DFT results

- Ga-Zn-O in the amorphous phase (Ga:Zn at. ratio 1:5), O atom (neighbours Zn at 1.84 Å (which has 4 O), Zn at 1.98 Å (4 O), Zn at 1.99 Å (4 O), Zn at 2.09 Å (4 O)), pristine structure from quench run 5: LAK ΔSCF on r2SCAN geometries (remark: not checked against measurements; a learned potential made the glass) ΔEB(O 1s) with respect to the pristine-film O average -0.14 eV
- Si(100)-(2×1), with one F on each dimer atom, F atom (bonded to Si of the surface; one of 3 alike) of reacted NF3 (split into N (on Si) and 3 × F (on Si)), coverage 0.85 per nm²: r2SCAN+rVV10 (remark: other products may be lower) adsorbate–substrate bond distance d(F–Si) 1.56 Å, height h above the top non-H atom of the adsorbate-free slab 0.8 Å
- rutile GeO2 in P4_2/mnm, nitrogen incorporated on the oxygen sublattice, N↑ − N↓ equivalent to 0 μB at q = +5 and 1 μB at q = +4, higher-lying local minimum at q = +5: r2SCAN + one-dimensional multiphonon theory with HSE06 coupling (remark: it has rearranged away from the named sites; the same atoms are lower as another defect; an unsure charge correction; one charge would lose its carrier to a band; from an extrapolated curve; other routes probably dominate; such values missed their lab check badly, and real capture can be far faster) electron trapping cross-section at 300 K, direct multiphonon mechanism, trap charge +5 before capture 2.6e-19 cm²
- fluorinated rutile-type TiO2(110) with 5.2 F/nm² in on-top sites and 5.2 F/nm² in bridge sites, C atom (bonded to 3 H and O) of intact adsorbed MeOH, adsorbed at a surface density of 0.87 × 10¹⁴ per cm²: PBEsol ΔSCF on r2SCAN+rVV10 geometries (remark: its lab check passed, but had no case like this; one of several forms of this termination; the surface is metastable, as it has a lower form) binding energy Eb of the carbon 1s level with respect to the vacuum level of the surface without adsorbates (calibrated to one measured line) 292.79 eV